First-principles data

With optB88-vdW//rev-vdW-DF2, we obtain for MoO₂F₂(a) → MoOF₂(a) + O(a) on the Mo(321) facet (remark: the same calculation in rev-vdW-DF2 missed its lab check; it probably has a faster way to split) an Ea from the adsorbed reactant of 0.37 eV and a transition-state energy referenced to the vapor-phase reactant of -4.79 eV.

Calculations on a free-standing (101) slab of polar orthorhombic (Pca21) ZrO₂ with 3 cation layers (polar axis [001], no adsorbates, faces labeled by the initial (as-cut) polarization direction) with r²SCAN+rVV10 (remark: not checked against measurements) yield a relative energy of the parent bulk polymorph, referenced to bulk monoclinic P21/c of 34.8 meV per cation.

With GGA-PBEsol, we obtain for polar orthorhombic (Pca21) Hf₀.₅Zr₀.₅O₂ with Gd on 6.25% of the cation sites and compensating vacancies on 1.56% of the O sites ((001) film, +3% biaxial strain, one Hf₁₅Zr₁₅Gd₂O₆₃ SQS) (remark: not checked against measurements; 4f levels left out) a theoretical band gap Eg (counting any defect levels) of 3.4 eV.

Calculations on the gas-phase reaction Rh(acac)3 + H2 → RhH(acac)2 + Hacac (acac: acetylacetonato) with ωB97M-V//PBE0-D3(BJ) (remark: not checked against measurements) yield a reaction enthalpy at 298 K of 58.9 kJ mol⁻¹, a Gibbs free energy of reaction at 298 K and 1 bar of 29 kJ mol⁻¹, a Gibbs free energy of reaction at 500 K and 1 bar of 7 kJ mol⁻¹ and a Gibbs free energy of reaction at 700 K and 1 bar of -14 kJ mol⁻¹.

Calculations on the reactant complex of the gas-phase reaction Zr(N(CH3)2)4 + Si(OH)(NH2)3 → Zr(OSi(NH2)3)(N(CH3)2)3 + HN(CH3)2 (singlet; second reactant: a molecular model of a silanol on nitride; surface modeled: silicon nitride) with ωB97X-D3(BJ) yield a H–N distance (bond formed in the reaction) of 1.86 Å and a Mayer bond order (MBO) of the H–N bond created during the reaction of 0.07.

With BEEF-vdW on rescaled rev-vdW-DF2 geometries, we obtain for one sulfur atom incorporated on the nickel sublattice of NiSi at 1.7 Å below the Ni/Si-terminated (111) face (b < a < c setting, S relaxes off-site) (remark: the same calculation in rev-vdW-DF2 missed its lab check on pure metals; a host atom moved far off its site; metastable, as the impurity lies lower away from the site) an E_f(S_Ni) referenced to H₂S(g) − H₂(g) and to FM bulk Ni of 1.59 eV and a segregation energy E_seg with respect to the same type of site at a depth of 4.0 Å (negative if this site is favoured) of -1.50 eV.

Calculations on the gas-phase dissociative ionization e⁻ + CF3COMe → CF3CO⁺ + CH3 + 2 e⁻ (parent molecule: 1,1,1-trifluoroacetone) with r²SCAN-D4//ωB97X-D3(BJ) yield a minimum energy thermochemically required for the reaction at 0 K of 12.27 eV.

Calculations on the gas-phase addition MoO2(acac)2 + H2O → MoO(acac)2(OH)2 (acac: acetylacetonate) with ωB97M-V//ωB97X-D3(BJ) (remark: not checked against measurements) yield an enthalpy of reaction at 298 K of 59.4 kJ mol⁻¹, a ΔG of reaction at 100 °C and 1 bar of 111.4 kJ mol⁻¹, a ΔG of reaction at 200 °C and 1 bar of 125.4 kJ mol⁻¹, a ΔG of reaction at 300 °C and 1 bar of 139.2 kJ mol⁻¹ and a ΔG of reaction at 400 °C and 1 bar of 152.8 kJ mol⁻¹.

With r²SCAN+rVV10, we obtain for the reaction BuCCH → C6H9* + H* (by C-H scission, on the surface's metal atoms; BuCCH = 1-hexyne) on pristine (100) surface of TiN (lateral cell area: 1.16 nm²) (remark: this method missed its lab check on barriers) an activation barrier from the adsorbed state of 1.18 eV and a ΔE‡ relative to the separated reactants of 0.00 eV.

Calculations on interstitial N in α-quartz SiO2 (space group P3221) (net spin 1 μB at charge -2 and 0 μB at charge -3, in a metastable form at charge -2) with HISS (remark: one charge is never the lowest (negative U); an unsure charge correction; such values missed their lab check) yield a vertical transition energy for radiative electron capture, initial charge state -2 of 0.10 eV, a vertical photoionisation energy for electron release from charge state -3 of 4.72 eV, a vertical photoluminescence energy for hole capture at charge -3 of 4.26 eV and a vertical optical ionization energy, hole to the valence band, initial charge state -2 of 8.88 eV.

With r²SCAN+rVV10, we obtain for F₂ on an otherwise clean Co(0001) surface (coverage 1.19 per nm², reacted: split into 2 × F (on Co), 1 F-F bond opened) a shortest F-Co bond length between adsorbate and surface of 2.00 Å.

With r²SCAN, we obtain for an Er atom occupying a Ti lattice site (ErTi) in rutile TiO₂ (space group P4₂/mnm, tetragonal) a d_min(Er–O), q = +1 of 2.10 Å and an off-centre displacement of the Er atom at charge +1 of 0.49 Å.

With LDA, we obtain for Ti-substituted Hf₀.₅Zr₀.₅O₂ (monoclinic, P21/c) with a Ti cation fraction of 25% (unstressed, disorder represented by a single Hf₁₂Zr₁₂Ti₈O₆₄ quasirandom cell) (remark: not checked against measurements) a relative energy with respect to the ferroelectric Pca2_1 phase of -65.1 meV per formula unit.

With r²SCAN-D4/SMD//B3LYP-D4, we obtain for the aqueous cleavage of the Hf-O bond of Hf(OH)3-OTi(OH)3 (a cluster model of doped or mixed HfO2) by HF with H3O⁺ (3 more waters included explicitly, 1 mol dm⁻³ etchant with its components already associated, metal first takes up the new ligand) (remark: this method missed its lab check; rough, as its top isn't a saddle; the metal has fewer neighbors than in many solids, so may react far more easily than its film; the metal may hold too few waters; ωB97M-V's barriers on metals are below measured ones; forms with a further bridge, which can be much lower, were left out) a Gibbs free energy barrier at 25 °C (largest rise from the reactants or any preceding minimum) of 65.4 kJ mol⁻¹ and a common logarithm of the transition-state theory (TST) rate per bond per second with 1 molar pre-associated etchant at 25 °C of 1.3.

With r²SCAN+rVV10, we obtain for the reaction S-H* + HfCl4 → S-HfCl3* + HCl (first ligand exchange) on Ge(100)-(2×1) with 0.5 ML SH and 0.5 ML H, one of each per dimer, every SH on the same side of the dimer row (1.28 nm² slab cell) a Hf-S bond length of the newly formed bond in the product of 2.41 Å.

Calculations on gaseous CaI (name: calcium monoiodide) with PBE0-D3(BJ)//ωB97X-D3(BJ) (remark: not checked against measurements; probably a little low, as the bonds to iodine come out too short) yield an EA (vertical) of 1.16 eV and a vertical detachment energy of the anion of 1.25 eV.

With HSE, we obtain for orthorhombic SrAu₂ (space group Imma, orthorhombic) (r2SCAN-optimized geometry with lattice parameters a < b < c) a ρ₀λ product along a (constant mean free path approximation) of 15.7 ×10⁻¹⁶ Ω m², a ρλ along the b axis at constant λ of 26.4 ×10⁻¹⁶ Ω m², a ρ₀λ product along c (constant mean free path approximation) of 17.6 ×10⁻¹⁶ Ω m² and a resistivity scaling figure of merit ρλ (constant-λ approximation, from orientation-averaged σ) of 18.9 ×10⁻¹⁶ Ω m².

With r²SCAN+rVV10//rev-vdW-DF2, we obtain for SiF₂I on Si-terminated CoSi₂(111) (remark: the same calculation in rev-vdW-DF2 missed its lab check) an energy of formation from HF(g), SiH₄(g), HI(g) and H₂(g) of -4.54 eV.

Calculations on the gas-phase dissociative ionization e⁻ + MgCl(OtBu) → MgCl⁺ + OtBu + 2 e⁻ with B2GP-PLYP-D3(BJ)//ωB97X-D3(BJ) (remark: not checked against measurements) yield a minimum energy thermochemically required for the reaction at 0 K of 11.91 eV.

Calculations on an O atom (bonded to 2 In and 2 Zn; to 2 In and 1 Zn without the defect; 2.55 Å from the defect) at an O vacancy holding one H (charge +1; as H on metal; the missing O was bonded to 1 In and 3 Zn; nearest metals Zn at 2.0 Å, Zn at 2.1 Å, Zn at 2.4 Å, In at 2.5 Å and In at 3.0 Å) in amorphous multicomponent oxide with In, Ga and Zn cations in a mole ratio of 3:1:1 with LAK on r²SCAN geometries (remark: such values missed their lab check; a learned potential made the glass; the sign means little, as η is near 1) yield a C_Q(¹⁷O) of 3.81 MHz.

Calculations on a Zn atom (bonded to 5 O; 3.56 Å from the defect) at an O vacancy holding one H (charge -1; as H on metal; the missing O was bonded to 4 Zn; nearest metals Zn at 1.8 Å, Zn at 1.9 Å, Zn at 2.4 Å, Zn at 2.6 Å and Zn at 3.2 Å) in amorphous In-Zn oxide (In:Zn = 1:5) with r²SCAN (remark: not checked against measurements; a learned potential made the glass; it may ionize in a larger cell; metals trap two of the electrons, and in HSE06 such forms are almost never as stable as charge +1; without the cell's charged background, about 0.2 eV higher per unit of positive charge; with the core hole its sign may differ) yield an initial-state chemical shift of the Zn 1s binding energy from its mean in the defect-free film of -0.40 eV and a ΔEB(Zn 1s, initial state) with respect to the same site in the defect-free cell of -0.11 eV.

With ωB97M-V//ωB97X-D3(BJ), we obtain for the gas-phase dissociative ionization e⁻ + PhOMe → C7H7O (SMILES [CH2]Oc1ccccc1) + H⁺ + 2 e⁻ (parent molecule: anisole) a minimum energy thermochemically required for the reaction at 0 K of 17.57 eV.

Calculations on a F–B defect pair (FC–BSi) in 4H-SiC (4H polytype, charge +2, Cs symmetry, local vibrational mode: the highest of 2, mostly of atoms other than the defect's B and F, in a phonon gap) with RPBE at r²SCAN's lattice (remark: its lab check passed, but had no case like this) yield a ν_harm of 699 cm⁻¹.

With ωB97M-V/SMD//B3LYP-D4, we obtain for the aqueous cleavage of the Si-O bond of Si(OH)2F-OSi(OH)3 (a cluster model of SiO2) by water (helped by F⁻) (3 further explicit waters, etchant at 1 mol/L, associative path) (remark: this method missed its lab check; the change with temperature is unreliable) a Gibbs free energy barrier at 80 °C (largest rise from the reactants or any preceding minimum) of 57.3 kJ mol⁻¹ and a log10 of the per-bond transition state theory rate in s⁻¹ at 80 °C in 1 M etchant of 4.4.

Calculations on the reaction CH3NC(CH3)NC* + O* → CH2NC(CH3)NC* + OH* on Ru(10-15) with r²SCAN+rVV10//rev-vdW-DF2 (remark: not checked against measurements) yield a ΔE of reaction with adsorbates at infinite separation of -0.05 eV.

With rev-vdW-DF2//r²SCAN+rVV10, we obtain for 3-hexyne adsorbed on Si(100)-(2×1), with one H on each dimer atom (1.18 nm² cell) (remark: not checked against measurements) a molecular ΔE_ads (negative for binding) of -0.37 eV.

With HSE, we obtain for F_O in amorphous In-Ga-Zn-O (In:Ga:Zn = 2:1:3) (O site originally coordinated by Ga (1.78 Å) and two Zn (1.88, 1.97 Å), EF at the CBM, referenced to ½F₂ and ½O₂) (remark: a learned potential made the glass; not checked against measurements; one site in one model) a formation energy of the defect in the +1 charge state of -1.02 eV and a formation energy of the defect in the -1 charge state of 0.37 eV.

Calculations on the etch step *Zn + *OH + HF(g) → *Zn-F + H2O(g) (HF turning OH into H2O, with its F going to Zn; once the site has reacted with 1 HF) on clean amorphous InGaZnO₄ surface (lateral cell area of 1.16 nm²) with transition-state theory on rev-vdW-DF2//r²SCAN+rVV10 (remark: not checked against measurements; a barrierless path may exist; one patch of a glass that a learned potential made; the products lie above the transition state; the saddle may be that of another motion) yield a log10 of the rate per vacant site in s⁻¹ for barrier crossing from the gas phase, 1 Torr and 25 °C of 0.5, a log10 of the rate per vacant site in s⁻¹ for barrier crossing from the gas phase, 1 Torr and 250 °C of 1.3, a log10 of the rate per vacant site in s⁻¹ for barrier crossing from the gas phase, 1 Torr and 600 °C of 1.8, a log10 of the first-order rate constant in s⁻¹ for barrier crossing from an intermediate at 25 °C of 6.8 and a log10 of the first-order rate constant in s⁻¹ for barrier crossing from an intermediate at 250 °C of 9.2.

Calculations on an O atom (bonded to 3 Ga; 2.89 Å from the defect) at an O vacancy holding one H (charge -1; as H on metal; the missing O was bonded to 1 In, 2 Ga and 1 Zn; nearest metals Ga at 1.6 Å, In at 1.8 Å, Ga at 2.1 Å, Zn at 2.6 Å and Zn at 3.6 Å) in amorphous multicomponent oxide with In, Ga and Zn cations in a mole ratio of 1:2:1 with r²SCAN (remark: not checked against measurements; a learned potential made the glass; metals trap two of the electrons, and in HSE06 such forms are almost never as stable as charge +1; without the cell's charged background, about 0.2 eV higher per unit of positive charge; with the core hole its sign may differ) yield an initial-state chemical shift of the O 1s binding energy from its mean in the defect-free film of -0.12 eV and a ΔEB(O 1s, initial state) with respect to the same site in the defect-free cell of 0.01 eV.

With HSE, we obtain for a Co atom occupying a Mo lattice site (CoMo) in 3R-MoS₂ (μi = μi(pure element) for every species) (remark: a hybrid suits this metal reservoir poorly; not checked against measurements) a ΔHf (EF = E_VBM + Eg/2) of 3.99 eV, an equilibrium charge state for a mid-gap Fermi level of -1 e, a defect formation energy ΔHD,q (q = 0, EF = EV) of 4.28 eV, a defect formation energy ΔHD,q (q = -1, EF = EV) of 4.66 eV and a defect formation energy ΔHD,q (q = -2, EF = EV) of 5.50 eV.

With HSE, we obtain for Cl_i defect in amorphous Ga-Zn oxide, cation ratio Ga:Zn = 1:1 (at a site where it rests at charge -1 as a chloride ion, with Cl bonded to Zn at 2.49 Å, Zn at 2.54 Å, Zn at 2.54 Å, Zn at 2.66 Å, Fermi level at the conduction band minimum, against ½Cl2) (remark: a learned potential made the glass; not checked against measurements; one site in one model; includes a lasting rearrangement of the glass) a formation energy of the defect in the -1 charge state of -0.99 eV.

Calculations on the gas-phase dissociative ionization e⁻ + acnac → CH3NCCHC(O)CH3 + CH3⁺ + 2 e⁻ (parent molecule: the neutral radical of the 4-methylamino-3-penten-2-onato ligand) with CCSD(T)//ωB97X-D3(BJ) (remark: not checked against measurements) yield a minimum energy thermochemically required for the reaction at 0 K of 11.40 eV.